Calculated properties

AgAlSe2 (space group I4/mcm)
functional: PBEsol+D3(BJ)
near-Fermi-level density of states (DOS, window half-width ≈ 0.2 eV): 0.024 states/eV per atom

monoclinic HfZr2S6 (space group C2/m, monoclinic)
functional: r2SCAN+D3(BJ)
volume per atom: 23 Å^3/atom

tetragonal Ca2Mo2NO5 (space group P4/mmm, tetragonal), in the unit cell of Sr2Mo2NO5
functional: DFT-HSE06
computed bandgap: 0.0 eV

orthorhombic CaPb2Te3 (space group Immm, orthorhombic), uniaxially strained by +0.5% along [010]
functional: DFT-r2SCAN
volume per atom: 34 Å^3/atom

NbPdSi (space group Pnma), +1% biaxial strain in the (001) plane
functional: DFT-PBEsol
computed bandgap: 0.0 eV

VAlO3 (space group P63/mmc), spins up-up-down-down
functional: DFT-HSE06
maximum spin magnetic moment on a single atom: 1.872 Bohr magnetons
total energy difference ΔE relative to the FM-initialised state: 0.015 meV per V atom

TiGeO4 (space group P-4m2)
functional: DFT-r2SCAN
remark: doubtful
hole conductivity effective mass (directional harmonic mean): 1.168 m₀

trigonal Fe7Ni2 (space group P-3m1, trigonal)
functional: DFT (LDA)
volume per atom: 11 Å^3/atom